According to r2SCAN, LiFe<sub>4</sub>N<sub>4</sub> (P-43m, No. 215) has a bulk modulus of 153 GPa.

At the r2SCAN level, Heusler ScPd<sub>2</sub>Ga shows a bulk modulus of 142 GPa.

At the r2SCAN level, Co<sub>2</sub>RhPd<sub>2</sub> (I4/mmm, No. 139) shows a bulk modulus of 198 GPa.

At the r²SCAN+U level, Mn<sub>2</sub>Al<sub>4</sub>Si<sub>5</sub>O<sub>18</sub> (Cccm, No. 66) shows a bulk modulus of 135 GPa.

At the r2SCAN level, ZrTi<sub>2</sub>Nb<sub>2</sub>N<sub>5</sub> (P-6m2, No. 187) shows a bulk modulus of 297 GPa.

According to r2SCAN, MnAl<sub>2</sub>VTeSe<sub>4</sub> (Pm, No. 6) has a bulk modulus of 27 GPa.

According to PBEsol, Ta<sub>3</sub>Mn<sub>3</sub>C (Fd-3m, No. 227) has a bulk modulus of 271 GPa.

According to r2SCAN, CuCdO<sub>2</sub> (I4<sub>1</sub>/amd, No. 141) has a bulk modulus of 135 GPa.